Computed values

- hexagonal Yb2Sn in P63/mmc, hexagonal: r²SCAN density 9.19 g/cm³, energy above competing phases -55 meV/atom, cohesive energy 3.17 eV/atom, states at Fermi level 0.73 per eV per atom
- Th3In in P4122: r²SCAN density 11.06 g/cm³, energy above competing phases 94 meV/atom, cohesive energy 5.18 eV/atom, states at Fermi level 1.07 per eV per atom
- tetragonal Ni2RhH3 in I4/mmm, tetragonal: r²SCAN density 8.91 g/cm³, cohesive energy 3.60 eV/atom, states at Fermi level 0.63 per eV per atom
- ilmenite NaSbO3: r²SCAN density 4.94 g/cm³, energy above competing phases -86 meV/atom, cohesive energy 4.22 eV/atom; vs measured: density = 4.95 g/cm³ (brizziite, calculated from X-ray cell)